Simulation summary

Calculations on Co3IrSi8 (C2/m) with PET-OMat-S (machine-learned potential) yield a ΔEf of -0.44 eV/atom.